* AlN(10$\bar{1}$0), starting from the clean surface, with 4.3 N per nm² each exchanged for 3 F, 0.93 nm² surface cell: r2SCAN+rVV10 (remark: a rebuilt layer, which a real surface needn't reach; from a provisional projection) mean ICOHP of the intact back bonds to N before the modification (surface Al bonded to 1 F of the added atoms) -5.84 eV, mean ICOHP of the intact back bonds to N after the modification (surface Al bonded to 1 F of the added atoms) -5.93 eV
* TaN(100) slab (cubic polymorph), initially bare, with Cl surface coverage of 10.4 atoms per square nanometre, 0.77 nm² surface cell: r2SCAN+rVV10 (remark: a rebuilt layer, which a real surface needn't reach; from a provisional projection; r2SCAN+rVV10's magnetism here may be an artefact; the slab may be too thin; the starting surface has a lower form) mean ICOHP of the intact back bonds to N before the modification (surface Ta bonded to 1 Cl of the added atoms) -4.08 eV, mean ICOHP of the intact back bonds to N after the modification (surface Ta bonded to 1 Cl of the added atoms) -3.88 eV